Computed values

According to DFT-LDA, Ge substituting for As in AsSBr in P21/m (1 in 8) (remark: doubtful: it includes the strain energy of another functional's geometry) has a substitutional energy of 0.1 eV.
At the HISS level, Ta2Ir5RuSi4 in I4/mmm shows an energy relative to the composition-weighted average of TaRu3Si2 and TaIr3Si2 in their P4/mmm forms of -100.7 meV per atom.
At the HSE06 hybrid DFT level, W4Mn3Cr5Ge2Si2 in Fmm2 shows a density of states within about 0.4 eV of the Fermi energy of 0.366 states/eV per atom, a spin polarization ratio near the Fermi energy of 10.30 % and a largest local magnetic moment (spin contribution) of 3.481 μB.
At the r2SCAN meta-GGA level, a neutral vacant fluorine site (site 1 of 2) in Sr6N2OF3 in C2/m (36-atom cell, chemical potentials of the pure elements) shows a formation energy E_f of 5.7 eV.
At the DFT-LDA level, the (110) Ti3GaO surface in Cmcm (t_film = 5.9 Å) shows a WF of 3.6 eV.
At the HSE06 hybrid DFT level, ordered CdSe0.5Te0.5 in Pmc2_1 shows a theoretical band gap of 1.4 eV.
According to PBEsol+SOC, MnPt2Al in P4/mmm (remark: not the ground state) has a density of states within about 0.2 eV of the Fermi energy of 0.365 states/eV per atom, a largest local magnetic moment (spin contribution) of 3.762 μB and a maximum magnitude of the site-projected orbital moment of 0.020 μB.
At the r²SCAN+D4 level, Sb substituting for Se in a sheet of Ga4TeSeS2 (1 in 4) shows a total spin moment per cell of 1 μB and a largest local magnetic moment (spin contribution) of 0.218 μB.
According to HSE06 hybrid DFT, MgHg2Te3 in Cc has a heat of formation of -0.5 eV atom⁻¹.
At the DFT (PBEsol) level, LiSnAs in R-3m shows an average volume per atom of 22 Å³/atom.
According to BEEF-vdW, the (101) Fe4CoAl surface in P4/mmm (t_film = 10.7 Å) has a WF of 4.3 eV.
According to DFT (PBEsol), In substituting for Ta in TaTe4 in C2/c (1 in 6) (remark: doubtful) has a substitutional energy of 1.8 eV.
According to r²SCAN+rVV10, a neutral Al vacancy (next to 8 Co) in Co3NiAl4 in P4/mmm (32-atom cell) has a density of states within about 0.4 eV of the Fermi energy of 0.407 states/eV per atom, a spin polarization ratio near the Fermi energy of 18.12 % and a largest local magnetic moment (spin contribution) of 0.419 μB.
At the HSE06 hybrid DFT level, substitutional aluminum on the gallium site (site 2 of 3) in Y2IrPd3Ga4 in P-4m2 (1 in every 12 substituted) shows a substitutional energy of -0.2 eV.
At the MACE-MPA-0 (machine-learned potential) level, the (001) Mn2Fe surface in C2/c (t_film = 5.9 Å) shows an E_surf of 2.7 J/m2.
At the PET-MAD-S 1.6 (machine-learned potential) level, the neutral hydrogen interstitial in YScSe2 in R3m (28-atom cell, chemical potentials of the pure elements) shows a formation energy E_f of -0.8 eV.
According to SevenNet-l3i5 (machine-learned potential), NdIrInAl4 in P4/mmm has an average volume per atom of 20 Å³/atom.
According to r2SCAN meta-GGA, the neutral oxygen interstitial in Rh9Co2Zn in P4/mmm (supercell size: 48 atoms) has a density of states within about 0.4 eV of the Fermi energy of 0.993 states/eV per atom, a spin polarization ratio near the Fermi energy of -24.33 % and a largest local magnetic moment (spin contribution) of 2.275 μB.
At the HSE06 hybrid DFT level, the (010) surface of Y4SnTe4 in C2/m (8.6 Å film) shows an electron affinity of 3.7 eV.
According to PET-OMat-S (machine-learned potential), AgGa2AsS2 in F222 has an average volume per atom of 23 Å³/atom.
According to MACE-MPA-0 (machine-learned potential), a neutral vacant hafnium site in HfNi7As2 in I4/mmm (50-atom cell, chemical potentials of the pure elements) has a formation energy E_f of 4.0 eV.
According to DFT (PBEsol), Zr2Ni2Sb in P4/mbm has a density of states within about 0.2 eV of the Fermi energy of 0.500 states/eV per atom, a modulus of rigidity (Hill average) of 59.13 GPa, an isotropic Young's modulus in the Voigt–Reuss–Hill (VRH) scheme of 156.7 GPa, a second-order elastic constant C11 of 236.8 GPa, a second-order elastic constant C12 of 98.97 GPa and a second-order elastic constant C13 of 122.2 GPa.
At the PBEsol+D3(BJ) level, BaMg2AuAg in I4mm shows a density of states within about 0.2 eV of the Fermi energy of 0.511 states/eV per atom.
At the PET-OMAD-S (machine-learned potential) level, Y2NbVSe8 in I-4 (remark: doubtful: the cell and its end members may not have kept one structure) shows an energy relative to the composition-weighted average of YVSe4 and YNbSe4 in their I41/a forms of 2.819 meV per atom.